Computed values

rev-vdW-DF2 gives the elementary step CH3CH(CH3)NCHCH3* → CH3CH(CH3)NCCH3* + H* at the Co/Si-terminated (110) surface of CoSi2 (remark: this method missed its lab check) an activation barrier from the adsorbed reactant of 0.47 eV and an energy of the transition state relative to the gas-phase reactant of -1.22 eV.